rVV10 gives Bi(Sn) in trigonal Nb1 S2 Se2 Sn1 (P3̄m1) (1 in 4) a substitution energy of 1.10 eV. HSE06 gives Mo(Sn) in hexagonal Cu3 Sn1 (P6₃/mmc) (1 in 6) a substitution energy of 3.10 eV. LDA predicts that In(Si) in tetragonal Hf1 Ni2 Si2 (I4/mmm) (1 in 10) (remark: doubtful: it includes the strain energy of another functional's geometry) has a substitution energy of 2.58 eV. MS-PBEl gives Br(O) in beta-beryllium oxide (1 in 32) (remark: doubtful: it includes the strain energy of another functional's geometry) a substitution energy of 11.68 eV.